HSE06 predicts that a (11$\bar{2}$0)-oriented surface of sodium osmium oxide (Na$_2$OsO$_4$) in P$\bar{6}$2m, hexagonal (Na$_3$O$_2$-terminated, with O beneath, from the bulk band edges) has an ionization potential of 4.88 eV.

HSE06 gives a (110)-oriented surface of zinc vanadium oxide (ZnV$_3$O$_8$) in Iba2, orthorhombic (O-terminated, with O and 2 O beneath, from the bulk band edges) an ionization potential of 7.37 eV.

r2SCAN gives a (0001)-oriented surface of manganese tin germanide (Mn$_3$Sn$_2$Ge) in P6/mmm, hexagonal (terminated by 2 Sn, with Mn$_3$Ge beneath) a work function of 4.49 eV.

r²SCAN+U predicts that MgMnGe$_2$O$_6$(001) in C2/c, monoclinic (terminated by 2 O, with O beneath) has a moment within spheres of topmost atoms (Mn) of 4.04 μB.

r²SCAN+rVV10 gives InSb$_2$Te$_4$(10$\bar{1}$7) in R$\bar{3}$m, rhombohedral (Te-terminated, with SbTe beneath) a tensile surface stress averaged over directions of 0.1 N/m.

HSE06 predicts that the complex formed by a substitutional Sc impurity at the Si site and a H interstitial ($\mathrm{Sc_{Si}}$–$\mathrm{H_{i}}$) in 4H-SiC has a binding energy (positive if they attract) (Fermi level at the valence band's top) of 1.36 eV, a binding energy (positive if they attract) (Fermi level at mid-gap) of 1.83 eV, a binding energy (positive if they attract) (Fermi level at the conduction band's bottom) of 0.15 eV and a binding energy (positive if they attract) (between neutral defects) of 3.70 eV.

r²SCAN+rVV10 gives dilute-limit Rh incorporation in graphite (C) in P6$_3$/mmc, hexagonal (remark: it replaces C) a heat of solution from its element of 5.05 eV, a heat of solution at saturation of 5.05 eV, a change of volume of 5.3 Å³ per solute atom and a strongest binding with a neighbouring vacancy of 6.54 eV.

r²SCAN with HSE06 band edges predicts that O vacancy in Sr2GaSbO6 in I4/m (site 4e at 0 0 0.25, in the growth that favours it most) (remark: further charges may be stable) has a formation energy with Fermi level at valence band top (charge +2) of -3.32 eV, a formation energy with Fermi level at valence band top (charge +1) of -0.95 eV and a formation energy with Fermi level at valence band top (charge 0) of 1.48 eV.

r2SCAN predicts that a (110)-oriented surface of Pr-Pd-In compound Pr$_2$Pd$_2$In in P4/mbm, tetragonal (terminated by half a plane of Pr, with Pd beneath) has a work function of 3.37 eV.

r²SCAN+rVV10 gives Y$_2$GeBr$_2$ in R$\bar{3}$m, rhombohedral a volume of 28.7 Å³ per atom.

r²SCAN+U predicts that a (110)-oriented surface of barium cobalt ruthenium oxide (Ba$_2$CoRuO$_6$) in C2/m, monoclinic (terminated by half a plane of Co, with Ba beneath) has an outer atoms move out from slab middle (Co) of -0.59 Å.

r²SCAN+rVV10 with HSE06 band edges gives a substitutional Sr impurity at the Ag site ($\mathrm{Sr_{Ag}}$) in Ag$_2$CdSiTe$_4$ in I$\bar{4}$2m, tetragonal (under the most favorable growth conditions for the defect) a formation energy with Fermi level at valence band top (charge +1) of 1.24 eV, a formation energy with Fermi level at valence band top (charge 0) of 2.34 eV and a formation energy with Fermi level at valence band top (charge -1) of 3.80 eV.

r2SCAN gives ordered GaSb$_{0.125}$As$_{0.875}$(110) in F$\bar{4}$3m, cubic (Ga$_4$SbAs$_3$-terminated, with Ga$_4$As$_4$ beneath, from the bulk band edges) an electron affinity of 4.43 eV.

r²SCAN with HSE06 band edges predicts that a vacancy on the O sublattice ($\mathrm{V_{O}}$) in bismuth titanium oxide (Bi$_{12}$TiO$_{20}$) in I23, cubic (8c site (0.4, 0.4, 0.4), most favorable growth conditions for this defect) (remark: further charges may be stable) has a formation energy with Fermi level at valence band top (charge +2) of -3.28 eV and a formation energy with Fermi level at valence band top (charge 0) of 3.02 eV.

PBE0 gives the complex formed by a substitutional Ca impurity at the Al site and a substitutional Hf impurity at the Al site ($\mathrm{Ca_{Al}}$–$\mathrm{Hf_{Al}}$) in wurtzite AlN a binding energy (positive if they attract) (Ca_Al(+1) + Hf_Al(+1) → Ca_Al–Hf_Al(+2)) of -0.09 eV, a binding energy (positive if they attract) (Ca_Al(0) + Hf_Al(+1) → Ca_Al–Hf_Al(+1)) of 0.21 eV, a binding energy (positive if they attract) (Ca_Al(-1) + Hf_Al(+1) → Ca_Al–Hf_Al(0)) of 0.61 eV and a binding energy (positive if they attract) (Ca_Al(-1) + Hf_Al(0) → Ca_Al–Hf_Al(-1)) of 0.21 eV.

r2SCAN predicts that a (0001)-oriented surface of barium silver fluoride (BaAg$_6$F$_{12}$) in R$\bar{3}$m, rhombohedral (BaAg$_6$F$_{12}$-terminated, with BaAg$_6$F$_{12}$ beneath) has a work function of 5.85 eV.